DFT results

formula & system & functional & remark & result \\
\hline
GaN(0001), with OH on three in four of the top Ga atoms and H2O on the rest & C atom (in C5H16NSi, which has no bond to the surface; bonded to 3 H and N; one of 2 alike) of reacted SiMe3(NMe2) (turned into C5H16NSi (with H from the slab, with no bond to the surface)), coverage 0.95 per nm² & r²SCAN ΔSCF on r²SCAN+rVV10 geometries & its lab check passed, but had no case like this; the slab has an unscreened polarization field; the surface is metastable, as it has a lower form; the slab's own field lowers the top's lines by roughly 0.2 eV against the substrate's; other products may be lower & C 1s core-level binding energy (CLBE, from the surface's pre-adsorption vacuum level, aligned to one measured peak) 291.63 eV \\
pristine monoclinic ZrO$_{2}$($\bar{1}$11) & C atom (bonded to 3 H and Al; one of 2 alike) of intact adsorbed AlMe2(OiPr), adsorbed at an areal density of 0.75/nm² & PBEsol ΔSCF on r²SCAN+rVV10 geometries & its lab check passed, but had no case like this & C 1s core-level binding energy (CLBE, from the surface's pre-adsorption vacuum level, aligned to one measured peak) 288.64 eV \\
(111) face of silicon whose topmost atoms each carry a single hydrogen atom & C atom (in CH3; bonded to 3 H, and to Si of the surface) of reacted CH2 (turned into CH3 (with H from the slab, on Si)), adsorbed at an areal density of 0.87/nm² & PBEsol ΔSCF on r²SCAN+rVV10 geometries & other products may be lower & C 1s core-level binding energy (CLBE, from the surface's pre-adsorption vacuum level, aligned to one measured peak) 288.76 eV \\
wurtzite ZnO(10$\bar{1}$0) hydroxylated to 3.0 terminal and 3.0 bridging OH plus 3.0 adsorbed H$_{2}$O per nm² & C atom (in C9H21O3Ti; bonded to 3 H and C; one of 6 alike) of the adsorbed product of the step O-H* + Ti(OiPr)4 → O-Ti(OiPr)3* + iPrOH, adsorbed at an areal density of 0.75/nm² & r²SCAN ΔSCF on r²SCAN+rVV10 geometries & its lab check passed, but had no case like this; the product may have lower forms & C 1s core-level binding energy (CLBE, from the surface's pre-adsorption vacuum level, aligned to one measured peak) 289.60 eV \\
bare W(110) & C atom (in C12H30MoN4; bonded to 3 H and C; one of 6 alike) of reacted Mo(NtBu)2(NMe2)2 (split into C10H24MoN3 (on W) and C2H6N (on W)), coverage 0.67 per nm² & r²SCAN ΔSCF on r²SCAN+rVV10 geometries & its lab check passed, but had no case like this; other products may be lower & E$_{B}$(C 1s) (E$_{F}$ = 0, calibrated to one experimental line) 284.32 eV \\
α-cristobalite SiO2(101) with 4.9 single silanols per nm² & C atom (in C7H9Mn; bonded to 3 C and Mn) of the adsorbed product of the step O-H* + Mn(EtCp)2 → O-Mn(EtCp)* + EtCpH, coverage 0.61 per nm² & PBEsol ΔSCF on r²SCAN+rVV10 geometries & its lab check passed, but had no case like this; the product may have lower forms & C 1s core-level binding energy (CLBE, from the surface's pre-adsorption vacuum level, aligned to one measured peak) 289.71 eV \\
hydroxylated anatase TiO$_{2}$ (001) facet with 4.7 singly coordinated OH groups per nm² & C atom (bonded to H, 2 C and Hf; one of 5 alike) of intact adsorbed HfCp(NMe2)3, adsorbed at an areal density of 0.78/nm² & HSE06 ΔSCF on r²SCAN+rVV10 geometries & its lab check passed, but had no case like this; the real surface's full reconstruction is left out; at best metastable, as a reacted form is lower & C 1s core-level binding energy (CLBE, from the surface's pre-adsorption vacuum level, aligned to one measured peak) 290.34 eV \\
amorphous HfO2 with 6.7 OH per nm² & C atom (in C6H17HfN2O; bonded to 3 H and N; one of 2 alike) of the adsorbed product of the step O-Hf(NEtMe)3* + H2O → O-Hf(NEtMe)2(OH)* + HNEtMe (earlier: Hf(NEtMe)4 binds at O-H and loses NEtMe as HNEtMe), coverage 0.84 per nm² & r²SCAN ΔSCF on r²SCAN+rVV10 geometries & its lab check passed, but had no case like this; one small patch, and a learned potential made the glass; the product may have lower forms & C 1s core-level binding energy (CLBE, from the surface's pre-adsorption vacuum level, aligned to one measured peak) 289.64 eV \\
β-Si$_{3}$N$_{4}$ (0001) with surface densities of 6.0 nm⁻² for OH and 6.0 nm⁻² for NH & C atom (bonded to 3 H and C; C-C 1.54 Å) of intact adsorbed AlEt3, adsorbed at an areal density of 0.67/nm² & PBEsol ΔSCF on r²SCAN+rVV10 geometries & its lab check passed, but had no case like this; the surface is metastable, as it has a lower form & C 1s core-level binding energy (CLBE, from the surface's pre-adsorption vacuum level, aligned to one measured peak) 289.18 eV \\
pristine aluminum (111) substrate & C atom (in CH3; bonded to 3 H, and to Al of the surface) of the adsorbed product of the step GaMe3 → GaMe2* + Me*, adsorbed at an areal density of 0.91/nm² & r²SCAN ΔSCF on r²SCAN+rVV10 geometries & its lab check passed, but had no case like this; the product may have lower forms & E$_{B}$(C 1s) (E$_{F}$ = 0, calibrated to one experimental line) 283.08 eV \\
amorphous Al$_{2}$O$_{3}$ surface at a coverage of 7.2 OH per nm² & C atom (in C12H33N4Zr; bonded to 3 H and C; C-C 1.51 Å) of reacted Zr(NEtMe)4 (turned into C12H33N4Zr (with H from the slab, on O)), adsorbed at an areal density of 0.45/nm² & HSE06 ΔSCF on r²SCAN+rVV10 geometries & its lab check passed, but had no case like this; one small patch, and a learned potential made the glass; the surface is metastable, as it has a lower form; other products may be lower & C 1s core-level binding energy (CLBE, from the surface's pre-adsorption vacuum level, aligned to one measured peak) 290.54 eV \\
bare Ir(111) & C atom (bonded to 3 H and C; one of 3 alike) of intact adsorbed tBuOH, coverage 0.98 per nm² & RPBE ΔSCF on r²SCAN+rVV10 geometries & its lab check passed, but had no case like this & E$_{B}$(C 1s) (E$_{F}$ = 0, calibrated to one experimental line) 284.33 eV \\
pristine copper (111) substrate & C atom (in C3H9Si; bonded to 3 H and Si; one of 3 alike) of the adsorbed product of the step SiHMe3 → SiMe3* + H*, adsorbed at an areal density of 1.14/nm² & PBEsol ΔSCF on r²SCAN+rVV10 geometries & its lab check passed, but had no case like this; the product may have lower forms & E$_{B}$(C 1s) (E$_{F}$ = 0, calibrated to one experimental line) 283.57 eV \\
bixbyite In$_{2}$O$_{3}$ exposing an adsorbate-free (111) plane & C atom (bonded to 3 H and C) of intact adsorbed acetic acid, adsorbed at an areal density of 0.56/nm² & PBEsol ΔSCF on r²SCAN+rVV10 geometries & at best metastable, as a reacted form is lower & C 1s core-level binding energy (CLBE, from the surface's pre-adsorption vacuum level, aligned to one measured peak) 289.20 eV \\
pristine ruthenium (0001) substrate & C atom (bonded to 2 H and 2 C) of intact adsorbed Si(nPr)(OMe)3, adsorbed at an areal density of 0.63/nm² & RPBE ΔSCF on r²SCAN+rVV10 geometries & its lab check passed, but had no case like this & E$_{B}$(C 1s) (E$_{F}$ = 0, calibrated to one experimental line) 284.89 eV \\
hydroxylated (010) surface of β-Ga$_{2}$O$_{3}$ with OH densities of 5.8 nm⁻² (terminal) and 5.8 nm⁻² (bridging) & C atom (in C4H10AlO; bonded to 3 H and Al) of the adsorbed product of the step O-H* + AlMe2(OiPr) → O-AlMe(OiPr)* + CH4, adsorbed at an areal density of 0.73/nm² & r²SCAN ΔSCF on r²SCAN+rVV10 geometries & its lab check passed, but had no case like this; the product may have lower forms & C 1s core-level binding energy (CLBE, from the surface's pre-adsorption vacuum level, aligned to one measured peak) 288.32 eV \\